compound & space group & system & method & remark & result \\
\hline
gaseous SnF(OH) & - & name: fluoro(hydroxo)tin & binary-encounter-Bethe (BEB) theory on G0W0 levels//ωB97X-D3(BJ) & not checked against measurements & electron energy at the ionization cross section maximum 84 eV \\
the aqueous cleavage of the Si-O bond of Si(OH)2F-OSi(OH)3 (a cluster model of SiO2) by H3PO4 & - & 1 further explicit water, etchant at 1 mol/L, associative path & r²SCAN-D4/SMD//B3LYP-D4 & this method missed its lab check; the change with temperature is unreliable & log10 of the Eyring rate constant per bond (s⁻¹) at 80 °C and 1 M etchant 3.7; log10 of the Eyring rate constant per bond (s⁻¹) at 160 °C and 1 M etchant 3.5 \\
La,Nb-codoped polar orthorhombic ZrO2 (Pca2₁) with 6.25% La and 6.25% Nb on the cation sites & - & (001) epitaxial film, biaxial strain of -2%, alloy modelled by one Zr28La2Nb2O64 SQS, spatially uniform switching via a tetragonal structure & DFT-LDA & not checked against measurements & barrier height for polarization switching 19.0 meV per formula unit; energy difference between the reversed and initial states at fixed dopant positions -6.9 meV per formula unit; ferroelectric polarization Ps along c, half of the total reversal 2P_s 58.0 μC/cm2 \\
oxidation by H2O2(aq) combined with F⁻ of the germanium-silicon bond in the GeH3-SiH3 cluster used to model SiGe & - & +3 explicit H2O, [preassociated etchant] = 1 M, stepwise oxidation & PBE0-D3(BJ)/SMD//B3LYP-D4 & this method missed its lab check & G(reactant complex) − G(separated reactants) at 25 °C 23.1 kJ mol⁻¹; ΔG_TS1 relative to the sum of the isolated reactants (Si–F bond making, T = 25 °C) 51.3 kJ mol⁻¹; free energy of INT1 (bond still intact) relative to isolated reactants at 25 °C 43.6 kJ mol⁻¹; G_rel of Int2 (bond cleaved without replacement, T = 25 °C, isolated reactants as zero) 62.0 kJ mol⁻¹; I3 Gibbs energy relative to the reactant asymptote, bond broken with nothing substituted in its place, 25 °C 57.9 kJ mol⁻¹; Gibbs energy of the fourth transition state relative to the separated reactants (Ge-O forms and O-O breaks, 25 °C) 95.7 kJ/mol \\
GeS2 glass & - & reaction Ge-S + NH3 → Ge-NH2 + H-S of one molecule with one Ge-S bond, a single 2.42 Å bond, picked for its low product energy, between the attacked Ge (bound to 2 S) and the leaving S (bound to 2 Ge, bond angle 89°) & r²SCAN on r²SCAN+rVV10 geometries & not checked against measurements; a learned potential made the glass; includes a lasting rearrangement of the glass & insertion energy of the intact molecule from the gas phase to a site beside the bond in the empty glass -0.38 eV \\
a single Co adatom on Co(0001) with a quarter monolayer of O & - & - & RPBE & the same calculation in r2SCAN+rVV10 missed its lab check on metal adatoms; the added element's arrangement is assumed & atomic adsorption energy with respect to the isolated atom (negative means binding) -3.230 eV \\
reaction MoCp(CO)2(NO)* → Mo(cyclo[CCHCHCHCH])(CO)2(NO)* + H* on Mo(110) precovered with 11.4 O per nm² & - & 1.75 nm² surface supercell & harmonic transition-state theory on optB88-vdW//rev-vdW-DF2 & the same calculation in rev-vdW-DF2 missed its lab check on clean surfaces' barriers; the layer has a lower arrangement that the search missed; the layer rearranges into a higher form than its reference, and a lower one may exist; may be too fast, as any rise to the separated fragments isn't counted & log10 γ (reaction probability per gas-phase collision with the surface, no blocking by the layer, 300 °C) 0.0 \\
C & Fd-3m & As on C's site next to interstitial C, charge +2, spin 1/2, about Cs symmetry, nucleus: C with 3 C at 1.31 to 1.43 Å, part of the defect and with the most spin & r²SCAN on HSE06 geometries & in a test radical the isotropic part was over 25% off the all-electron value & A_iso(¹³C) 161 MHz; b(¹³C) (where A∥ = a + 2b) 71.1 MHz \\
sinoite (Si2N2O) & - & P–C defect pair (P_{Si}–C_{N}), charge +1, spin 1/2, about C1 symmetry, nucleus: Si with 1 O at 1.62 Å, 2 N at 1.71 to 1.72 Å and 1 C at 1.83 Å, 1.83 Å from the atom with the most spin, mean of 2 alike & DD-PBE0 on HSE06 geometries & the isotropic part lacks core polarization & ²⁹Si isotropic hyperfine coupling constant 34.9 MHz; ²⁹Si dipolar hyperfine coupling T (A∥ = a_iso + 2T) 0.97 MHz \\
amorphous ternary oxide containing indium and zinc in a mole ratio of 1 to 3 & - & Zn atom (with a share of the trapped electrons; neighbours O at 1.98, 2.03 and 2.08 Å; nearest metal Zn at 2.49 Å; 2.49 Å from the defect) at interstitial H (charge -1; as a hydroxyl; nearest metals Zn at 2.2 Å, Zn at 2.4 Å, Zn at 2.5 Å, Zn at 2.5 Å and Zn at 2.6 Å) & LAK on r²SCAN geometries & such values missed their lab check; a learned potential made the glass; it may ionize in a larger cell; metals trap two of the electrons, and in HSE06 such forms are almost never as stable as charge +1 & nuclear quadrupole coupling constant C_Q of ⁶⁷Zn 32.2 MHz; η (EFG) 0.27 \\
the reaction Pt(CH3)2(CO)2* → Pt(CH3)2(CO)* + CO* on Si-terminated PtSi(011) (axes b < a < c) precovered with 17.7 Pt per nm² & - & 1.58 nm² cell & rev-vdW-DF2 & this method missed its lab check on clean surfaces' barriers; an adsorbed state may be short-lived; it may split as it lands & activation barrier relative to the adsorbed reactant 0.10 eV \\
bare Ti(0001) & - & reaction N2H4 → NH2* + NH2* (dissociative adsorption), 1.19 nm² cell & RPBE//r²SCAN+rVV10 & not checked against measurements; its electronic state is in doubt; r2SCAN+rVV10's magnetism here may be an artefact & adsorption energy before reaction (negative if bound) -0.79 eV; reaction energy relative to the separated reactants -4.27 eV \\
near-interface N_O in an a-Al2O3/a-InGaZnO4 stack & - & distance to interface 2 = 0.6 Å, in a-InGaZnO4, nearest neighbors 1 × Al, 1 × Ga, 1 × In & TASK & one site in one model; one charge is only metastable; the glass itself may hold the carrier; includes a wider rearrangement of the stack; not converged with the cell's size; an unsure charge correction; the same calculation in HSE06 missed its lab check & +2/+1 CTL referenced to the VBM of amorphous InGaZnO4 -0.70 eV \\
tantalum-containing Σ = 7 (321)[-111] symmetrical tilt boundary in face-centred cubic Cu & - & dopant on Cu site, 1.05 dopant atoms/nm² & r²SCAN + Landauer transport & this method missed its lab check on pure metals' clean boundaries; may not be converged & increase in resistance-area product over the clean boundary 0.183 fΩ m²; AR 0.340 fΩ m²; electron reflection coefficient R (mean) 28.0 %; G/A (Landauer) 0.8241 ×10¹⁵ S/m² \\
amorphous ternary oxide containing indium and gallium in a mole ratio of 2 to 1 & - & In atom (with a share of the trapped electrons; neighbours O at 2.16, 2.17, 2.20 and 2.64 Å; nearest metal In at 2.83 Å; 4.54 Å from the defect) at interstitial H (charge -1; as a hydroxyl; nearest metals Ga at 2.5 Å, In at 2.6 Å, In at 2.7 Å, Ga at 2.8 Å and In at 3.5 Å) & r²SCAN ΔSCF & not checked against measurements; a learned potential made the glass; it may ionize in a larger cell; metals trap two of the electrons, and in HSE06 such forms are almost never as stable as charge +1; without the cell's charged background, about 0.2 eV higher per unit of positive charge & ΔEB(In 3d) with respect to the pristine-film In average -0.59 eV \\
Ti3SiC2 & P63/mmc & O trapped at a vacancy of C, O next to 6 Ti & r2SCAN meta-GGA & - & net Bader charge of oxygen -1.42 e; Bader atomic volume of oxygen 10.4 Å³ \\
unmodified tungsten (110) & - & ordered monolayer of the carboxylic acid C13H26O2 (R-COOH → RCOO* + ½ H2, R = dodecyl) & BEEF-vdW on rev-vdW-DF2 geometries & this kind of calculation missed its lab check; at one density or more, a carboxylate has bent over, and binds through its carbon too; at one density or more, a packing with broken molecules is lower, so the layer may not last & packing density with the lowest energy per molecule among 3.54, 4.04 and 4.72 4.04 molecules/nm² \\
gaseous SnMe(NH2) & - & name: amido(methyl)tin & binary-encounter-Bethe (BEB) theory on Hartree-Fock orbitals with an ωB97M-V threshold & this method missed its lab check & peak total electron-impact ionisation cross-section 10.0 Å² \\
MgAl2O4 spinel & Fd-3m & Ta replacing Mg & r²SCAN with HSE06 band edges & an unsure finite-size correction & 0–0 transition energy for hole capture starting from charge state +2 3.80 eV; lattice relaxation energy for hole capture by the +2 charge state 1.31 eV; average phonon energy for hole capture in charge state +2 92 meV; lower-bound estimate of the Huang–Rhys parameter S for hole trapping in charge state +2 14.2; classical barrier ΔEb for non-radiative hole capture in the +2 charge state 1.19 eV; PL band width W(300 K) for hole capture by the +2 state 0.84 eV \\
amorphous ternary oxide containing indium and gallium in a mole ratio of 3 to 1 & - & O atom (bonded to 2 In and 1 Ga; to 2 In and 2 Ga without the defect; 3.59 Å from the defect) at interstitial H (charge -1; as a hydroxyl; nearest metals Ga at 2.4 Å, In at 2.6 Å, In at 2.7 Å, In at 2.8 Å and In at 2.9 Å) & r2SCAN meta-GGA & such values missed their lab check; a learned potential made the glass; metals trap two of the electrons, and in HSE06 such forms are almost never as stable as charge +1; includes a lasting rearrangement of the glass & ¹⁷O quadrupolar coupling constant C_Q 3.81 MHz; η (EFG) 0.74 \\
GaAs & - & Cu–As defect pair (Cu_{Ga}–As_{Ga}), global-minimum configuration found for each charge state & HSE06 hybrid DFT & - & lowest principal value of the force dipole tensor at defect charge q = -1, Fermi level at the top of the valence band (positive when it dilates the crystal) -0.6 eV; intermediate principal value of the elastic dipole tensor (positive = expansive) for charge state -1, Fermi level at the VBM 1.5 eV; highest principal component of the elastic dipole tensor, P_max (charge state -1, Fermi level at the valence band maximum, positive for expansion of the host) 1.8 eV \\
quartz (SiO2) & P3_221 & Mg–F defect pair (Mg_{Si}–F_{O}), spin state with total moment 1 μB for defect charge +2 and 0 μB for defect charge +1 & HISS & it has rearranged away from the named sites; such values missed their lab check & Franck–Condon relaxation energy in charge state +2 after a vertical transition from charge state +1 1.59 eV; electron–phonon coupling strength (Huang–Rhys factor) in charge state +2, from the geometry of charge state +1 35; effective phonon frequency ħΩ for charge state +2 in the +2/+1 configuration coordinate diagram 39 meV; Franck–Condon relaxation energy in charge state +1 after a vertical transition from charge state +2 1.76 eV; electron–phonon coupling strength (Huang–Rhys factor) in charge state +1, from the geometry of charge state +2 33; effective phonon frequency ħΩ for charge state +1 in the +2/+1 configuration coordinate diagram 47 meV \\
amorphous ternary oxide containing indium and zinc in a mole ratio of 1 to 1 & - & In atom (bonded to 6 O; 3.98 Å from the defect) at an O vacancy (charge +2; the missing O was bonded to 4 In; nearest metals In at 2.2 Å, In at 2.3 Å, In at 2.4 Å, In at 2.8 Å and Zn at 3.2 Å) & r2SCAN meta-GGA & such values missed their lab check, which had only other elements; a learned potential made the glass & quadrupole coupling constant C_Q of ¹¹⁵In -97 MHz; η (EFG) 0.66 \\
non-crystalline InGaZnO4 formed by cooling at 3 kelvin per picosecond & - & O atom (bonded to 1 In and 2 Ga; 3.44 Å from the defect) at interstitial H (charge -1; as a hydroxyl; nearest metals Ga at 2.4 Å, Zn at 2.4 Å, In at 2.5 Å, In at 2.8 Å and Ga at 3.3 Å) & LAK on r²SCAN geometries & such values missed their lab check; a learned potential made the glass; it may ionize in a larger cell; metals trap two of the electrons, and in HSE06 such forms are almost never as stable as charge +1; includes a lasting rearrangement of the glass & ¹⁷O quadrupolar coupling constant C_Q 4.24 MHz \\
TeCl(NiPr2) → TeCl + NiPr2 (gas phase) & - & - & r²SCAN-D4//ωB97X-D3(BJ) & not checked against measurements & bond dissociation energy D_0 1.81 eV \\
gaseous CrO2(OH)2 & - & name: dihydroxodioxochromium & G0W0@ωB97X-D3(BJ)//ωB97X-D3(BJ) & not checked against measurements & negative of the energy of occupied level 7 relative to vacuum, counted from the highest, degenerate levels grouped 15.5 eV; negative of the energy of occupied level 8 relative to vacuum, counted from the highest, degenerate levels grouped 17.8 eV; negative of the energy of occupied level 9 relative to vacuum, counted from the highest, degenerate levels grouped 29.3 eV; negative of the energy of occupied level 10 relative to vacuum, counted from the highest, degenerate levels grouped 31.4 eV \\
F/a-HfO2 at 6.7 F atoms nm⁻² & - & Cl atom (bonded to H, and to Hf of the surface; donating an H bond to F) of intact adsorbed HCl, adsorbed at a surface density of 0.84 × 10¹⁴ per cm² & PBEsol ΔSCF on r²SCAN+rVV10 geometries & its lab check passed, but had no case like this; one small patch, and a learned potential made the glass; the surface is metastable, as it has a lower form; at best metastable, as a reacted form is lower & Cl 2p3/2 binding energy (referenced to the vacuum level of the adsorbate-free surface, calibrated to one measured line) 206.86 eV \\
one additional Ge atom in an sp²-bonded amorphous BN network & - & Fermi level in the centre of the gap & r2SCAN meta-GGA & not checked against measurements; the glass is a bond-switching model; no lower charge was tried; the guest binds to a flaw of the glass in some cells & stable charge state q 0.00 e \\
gas-phase abstraction Rh(cod)Cp + Br → Rh(cyclo[CH2CH2CHCHCH2CHCHCH])Cp + HBr & - & cod: 1,5-cyclooctadiene & r²SCAN-D4 on a saddle from the learned potential OrbMol-v2 & not checked against measurements; DFT didn't confirm this saddle & saddle-point electronic energy relative to the reactant asymptote on the doublet potential energy surface -58.1 kJ mol⁻¹ \\
a (001) superlattice of perovskite SrTiO3 and SrHfO3 & - & 3 and 1 cation planes in turn, stress-free, space group Pc, pseudocubic axes a ≤ b, single domain at 0 K and fixed strain & r²SCAN+rVV10 with PBEsol's Born charges and ε∞ & this method missed its lab check; functionals disagree on how polar it is; the cell is polar, so this may be a frozen ferroelectric's response; its symmetry isn't settled; omits the quantum motion that keeps real SrTiO3 non-polar & out-of-plane dielectric constant between fields of ±1 MV/cm 75.8; field-induced polarisation at E = 1 MV/cm out of plane, stiffer polarity 6.58 μC/cm2; stored energy density at 1 MV/cm, cross-plane, in the stiffer sense 3.27 J/cm³; out-of-plane induced polarization at a field of 1 MV/cm, softer sense 6.65 μC/cm2; Ue at 1 MV/cm, field normal to the layers in the softer sense 3.30 J/cm³ \\
C2H5-precovered Ru(0001) (4.9 C2H5 per nm²) with adsorbed CH3CH2I & - & 1.02 nm² surface supercell & RPBE//rev-vdW-DF2 & the same calculation in rev-vdW-DF2 missed its lab check on clean surfaces; the layer has a lower arrangement that the search missed; the search may have missed a lower arrangement of the layer & adsorption energy E_ads (negative = bound) 0.45 eV; ΔΔE_ads vs. clean surface (positive = weaker binding) 0.89 eV \\
hexagonal Ti2AlN & P6_3/mmc & vacancy-mediated Ag diffusion, replacing aluminum, with an aluminum-site vacancy as its partner & r2SCAN meta-GGA & not checked against measurements; activation energies built on it missed their lab check & in-plane migration barrier, (001) plane 0.80 eV; highest saddle-point energy for solute jumps, relative to the most stable solute–vacancy pair 0.71 eV \\